9R-barium ruthenate, Ba_Ru + Ru_Ba antisite pair, charge: 0 by r²SCAN (remark: ends as another defect, in which an exchanged atom lies far from the site that it was given) → energy to exchange two nearby atoms 6.75 eV
CoO<sub>10</sub>P<sub>2</sub>Ti<sub>2</sub> in #14, Co_Ti + Ti_Co antisite pair, charge: 0 by r²SCAN+U → energy to exchange two nearby atoms 1.70 eV
LaNi<sub>2</sub>B<sub>2</sub>C (lanthanum nickel borocarbide) in #139, B_Ni + Ni_B antisite pair, charge: 0 by r²SCAN → energy to exchange two nearby atoms 2.31 eV
N<sub>5</sub>Nb<sub>4</sub> in #87, N_Nb + Nb_N antisite pair, charge: 0 by r²SCAN (remark: ends as another defect, in which an exchanged atom lies far from the site that it was given) → energy to exchange two nearby atoms 6.25 eV